Calculated properties

- VTiN2 (P-3m1): MACE-MPA-0 (machine-learned potential) elastic tensor component C44 134.6 GPa, ν (Hill average) 0.297, polycrystalline P-wave velocity 9.267 km/s, polycrystalline transverse sound velocity 4.979 km/s, Debye temperature from elastic constants 787.2 K